Computed values

a-InGaZnO4 with OH coverage of 6.9 nm⁻², N atom (in C4H13N2OTi; bonded to 2 C and Ti) of the adsorbed product of the step O-Ti(NMe2)3* + H2O → O-Ti(NMe2)2(OH)* + HNMe2 (earlier: Ti(NMe2)4 binds at O-H and loses NMe2 as HNMe2), coverage 0.86 per nm²; r2SCAN on r2SCAN+rVV10 geometries (remark: one small patch, and a learned potential made the glass; the surface is metastable, as it has a lower form; the product may have lower forms); initial-state Bader charge of N (no core hole): -1.25 e; Q_Bader of N (final state, incl. core-hole charge): -1.18 e; extra electrons in the adsorbate's Bader volumes with the core hole relative to the ground state (overestimate of charge transfer): 0.26
amorphous Si3N4 with 4.3 F and 4.3 NH per nm², N atom (bonded to 2 H and C, and to Si of the surface; donating an H bond to N) of intact adsorbed aniline, coverage 0.86 per nm²; r2SCAN on r2SCAN+rVV10 geometries (remark: one small patch, and a learned potential made the glass; the surface is metastable, as it has a lower form); initial-state Bader charge of N (no core hole): -1.37 e; Q_Bader of N (final state, incl. core-hole charge): -1.31 e; extra electrons in the adsorbate's Bader volumes with the core hole relative to the ground state (overestimate of charge transfer): 0.18
amorphous HfO2 with 6.7 F per nm², N atom (bonded to 2 C and Hf) of intact adsorbed HfCp(NMe2)3, coverage 0.84 per nm²; r2SCAN on r2SCAN+rVV10 geometries (remark: one small patch, and a learned potential made the glass; the surface is metastable, as it has a lower form); initial-state Bader charge of N (no core hole): -1.26 e; Q_Bader of N (final state, incl. core-hole charge): -1.19 e; extra electrons in the adsorbate's Bader volumes with the core hole relative to the ground state (overestimate of charge transfer): 0.12
GaN, Ta_i center, charge +3; r2SCAN (remark: metastable, as the same atoms form a lower defect); net Bader charge of one nitrogen atom located 3.0 Å from the centre of the defect: -1.59 e; net Bader charge of one nitrogen atom located 3.1 Å from the centre of the defect: -1.61 e; net Bader charge of one gallium atom located 3.7 Å from the centre of the defect: 1.57 e; net Bader charge of one nitrogen atom located 3.7 Å from the centre of the defect: -1.65 e; net Bader charge of one gallium atom located 4.2 Å from the centre of the defect: 1.61 e
AlN, nearest-neighbor Ca_Al–v_N pair, charge +2; r2SCAN; ⟨q_Bader⟩ over 3 N atoms at 2.7 Å from the defect centre: -2.30 e; ⟨q_Bader⟩ over 2 Al atoms at 2.8 Å from the defect centre: 2.31 e; net Bader charge of one nitrogen atom located 2.9 Å from the centre of the defect: -2.40 e; net Bader charge of one aluminum atom located 2.9 Å from the centre of the defect: 2.36 e; ⟨q_Bader⟩ over 4 N atoms at 3.2 Å from the defect centre: -2.40 e; ⟨q_Bader⟩ over 2 Al atoms at 3.3 Å from the defect centre: 2.40 e
amorphous Si2N2O with 1.7 NH2, 3.4 OH and 3.4 NH per nm², surface N atom (bonded to H and 3 Si; donating an H bond to O; 2.1 Å below the adsorbate-free surface's top heavy atom) beside intact adsorbed AlCl3, coverage 0.85 per nm²; r2SCAN on r2SCAN+rVV10 geometries (remark: one small patch, and a learned potential made the glass; the surface is metastable, as it has a lower form; a bond of the surface opens); initial-state Bader charge of N (no core hole): -2.08 e; Q_Bader of N (final state, incl. core-hole charge): -1.69 e
(OH + H)/Ge(100)-(2×1) (one pair per dimer, all OH on one side of the row), N atom (in C6H18N3Sn; bonded to 2 C and Sn; one of 3 alike) of the adsorbed product of the step O-H* + Sn(NMe2)4 → O-Sn(NMe2)3* + HNMe2, coverage 0.78 per nm²; r2SCAN on r2SCAN+rVV10 geometries (remark: the product may have lower forms); initial-state Bader charge of N (no core hole): -1.31 e; Q_Bader of N (final state, incl. core-hole charge): -1.19 e; extra electrons in the adsorbate's Bader volumes with the core hole relative to the ground state (overestimate of charge transfer): 0.16; range of initial-state N 1s core-level shifts among like atoms (max − min): 0.43 eV
bare W(110) surface, N atom (bonded to 2 C and Hf, and to W of the surface; one of 3 alike) of intact adsorbed Hf(NEtMe)4, coverage 0.67 per nm²; r2SCAN on r2SCAN+rVV10 geometries; initial-state Bader charge of N (no core hole): -1.28 e; Q_Bader of N (final state, incl. core-hole charge): -1.21 e; extra electrons in the adsorbate's Bader volumes with the core hole relative to the ground state (overestimate of charge transfer): 0.59; range of initial-state N 1s core-level shifts among like atoms (max − min): 0.23 eV
Mo(110), with half a layer of O in threefold hollows (2×1), N atom (in C6H14N; bonded to 2 C, and to 2 Mo of the surface) of the adsorbed product of the step SiH3(NiPr2) → SiH3* + NiPr2*, coverage 0.89 per nm²; r2SCAN on r2SCAN+rVV10 geometries (remark: the product may have lower forms); initial-state Bader charge of N (no core hole): -1.13 e; Q_Bader of N (final state, incl. core-hole charge): -1.15 e; extra electrons in the adsorbate's Bader volumes with the core hole relative to the ground state (overestimate of charge transfer): 0.61
bare cubic TaN(100), distorted, N atom (bonded to 3 H, and to Ta of the surface) of intact adsorbed NH3, coverage 0.65 per nm²; r2SCAN on r2SCAN+rVV10 geometries (remark: the thin slab distorts; the surface is metastable, as it has a lower form); initial-state Bader charge of N (no core hole): -1.26 e; Q_Bader of N (final state, incl. core-hole charge): -1.50 e; extra electrons in the adsorbate's Bader volumes with the core hole relative to the ground state (overestimate of charge transfer): 0.74
adsorbate-free β-Ga2O3(010), N atom (bonded to O of the surface) of reacted NF3 (split into NO (with O from the slab, with no bond to the surface) and 3 × F (on Ga)), coverage 0.73 per nm²; r2SCAN on r2SCAN+rVV10 geometries (remark: the surface is metastable, as it has a lower form; other products may be lower; less sure, as electrons probably drifted into a level that the hole pulls down); Q_Bader of N (final state, incl. core-hole charge): 0.16 e; extra electrons in the adsorbate's Bader volumes with the core hole relative to the ground state (overestimate of charge transfer): 1.69
α-Al2O3 (R-3c), nearest-neighbor Ga_Al–N_O pair, charge +3, atom: N with 2 O at 1.49 to 1.51 Å and 3 Al at 2.09 to 2.28 Å, part of the defect; r2SCAN; ground-state partial charge on nitrogen from Bader analysis: -0.45 e
bare Ir(111) surface, N atom (in C6H18N3Ti; bonded to 2 C and Ti) of the adsorbed product of the step Ti(NMe2)4 → Ti(NMe2)3* + NMe2*, coverage 0.98 per nm²; r2SCAN on r2SCAN+rVV10 geometries (remark: the product may have lower forms); initial-state Bader charge of N (no core hole): -1.26 e
bare Al(111) surface, N atom (bonded to 2 C and Si) of intact adsorbed SiMe2(NMe2)2, coverage 0.91 per nm²; r2SCAN on r2SCAN+rVV10 geometries (remark: the hole is probably overscreened in this small cell; a charge-transfer final state, so the main line may lie higher); Q_Bader of N (final state, incl. core-hole charge): -1.34 e; extra electrons in the adsorbate's Bader volumes with the core hole relative to the ground state (overestimate of charge transfer): 0.55
GaP, nearest-neighbor N_P–Zn_Ga pair, charge -1, atom: N with 3 Ga at 2.01 Å and 1 Zn at 2.13 Å, part of the defect; r2SCAN; ground-state partial charge on nitrogen from Bader analysis: -1.38 e
α-cristobalite SiO2(101) surface with 4.9 single silanol groups per nm², N atom (in C6H16HfN2O; bonded to 2 C and Hf; N-C 1.45 Å, N-Hf 2.05 Å) of the adsorbed product of the step O-Hf(NEtMe)3* + O → O-HfO(NEtMe)2* + NEtMe (earlier: Hf(NEtMe)4 binds at O-H and loses NEtMe as HNEtMe), coverage 0.61 per nm²; r2SCAN on r2SCAN+rVV10 geometries (remark: the product may have lower forms); initial-state Bader charge of N (no core hole): -1.23 e; Q_Bader of N (final state, incl. core-hole charge): -1.21 e; ground-state μ_spin(N): 0.21 Bohr magnetons; local spin magnetic moment on N in the core-hole state: 0.01 Bohr magnetons; extra electrons in the adsorbate's Bader volumes with the core hole relative to the ground state (overestimate of charge transfer): 0.14